Computed values

Q: What does one-shot HSE06 on r2SCAN+rVV10 orbitals and geometries give for an unsupported orthorhombic TiO2(100) film (α-PbO2 type, Pbcn, 6 cation layers) (4.5 x 5.5 x 4.9 Å reference cell for hkl, uncovered surfaces) (remark: not checked against measurements; these methods wrongly put other TiO2 phases below rutile)?
A: The total energy referenced to the bulk rutile structure (space group P42/mnm) is 349.6 meV per cation and the bulk energy difference ΔE (parent crystal minus P42/mnm rutile) is -8.7 meV per cation.